Computed values

Compound  Symmetry  System  Theory  Result  lab value
Li2TaAsO6  R3  -  MACE-MPA-0 (machine-learned potential)  elastic tensor component C44 127.5 GPa; Poisson's ratio (Voigt–Reuss–Hill average) 0.201; longitudinal acoustic velocity (polycrystalline average) 6.939 km s⁻¹; isotropic aggregate VS 4.247 km s⁻¹; elastic-constant Debye temperature TD 648.9 K  -
tantalum diboride (TaB2)  P63/mmc  -  GGA-PBEsol  elastic tensor component C44 263.2 GPa; Poisson's ratio (Voigt–Reuss–Hill average) 0.178; longitudinal acoustic velocity (polycrystalline average) 7.310 km s⁻¹; isotropic aggregate VS 4.576 km s⁻¹; elastic-constant Debye temperature TD 705.3 K  TaB2 (P6/mmm): Debye temperature 545 K
nickel selenide (NiSe)  F-43m  -  GGA-PBEsol  elastic tensor component C44 14.81 GPa; Poisson's ratio (Voigt–Reuss–Hill average) 0.448; longitudinal acoustic velocity (polycrystalline average) 4.333 km s⁻¹; isotropic aggregate VS 1.333 km s⁻¹; elastic-constant Debye temperature TD 172.3 K  -
InAl2AsSb2  P3m1  on the lattice of GaAl2AsSb2  PET-OMAD-S (machine-learned potential)  elastic tensor component C44 21.33 GPa; Poisson's ratio (Voigt–Reuss–Hill average) 0.345; longitudinal acoustic velocity (polycrystalline average) 4.418 km s⁻¹; isotropic aggregate VS 2.150 km s⁻¹; elastic-constant Debye temperature TD 240.3 K  -
Zn2SeTe  R-3m  -  MACE-MPA-0 (machine-learned potential)  elastic tensor component C44 29.09 GPa  -
Li2LaSn  Fm-3m  -  GGA-PBE  elastic tensor component C44 27.41 GPa; Poisson's ratio (Voigt–Reuss–Hill average) 0.226; longitudinal acoustic velocity (polycrystalline average) 4.021 km s⁻¹; isotropic aggregate VS 2.392 km s⁻¹; elastic-constant Debye temperature TD 282.7 K  -
AuNi2  I4/mmm  -  EAM (force field)  elastic tensor component C44 83.41 GPa; Poisson's ratio (Voigt–Reuss–Hill average) 0.399  -
ZnGeN2  R3m  on the lattice of ZnSiN2  PBE+D3(BJ)  elastic tensor component C44 65.92 GPa  -
MgZnNF  P3m1  -  GGA-PBE  elastic tensor component C44 39.79 GPa; Poisson's ratio (Voigt–Reuss–Hill average) 0.338; longitudinal acoustic velocity (polycrystalline average) 5.830 km s⁻¹; isotropic aggregate VS 2.884 km s⁻¹; elastic-constant Debye temperature TD 396.9 K  -
body-centered cubic tungsten  -  -  GGA-PBEsol  elastic tensor component C44 150.6 GPa; Poisson's ratio (Voigt–Reuss–Hill average) 0.293; longitudinal acoustic velocity (polycrystalline average) 5.244 km s⁻¹  C44 151 GPa (bcc, single crystal, 298 K), Poisson's ratio 0.28 (bulk), longitudinal speed of sound 5.41 km/s (bulk (plate) velocity, drawn)
Mo3Al5  P4/mmm  -  EAM (force field)  elastic tensor component C44 29.49 GPa; Poisson's ratio (Voigt–Reuss–Hill average) 0.349  -
Pd3Ni3GeSi2  P-6  -  PET-OMat-S (machine-learned potential)  elastic tensor component C44 87.86 GPa  -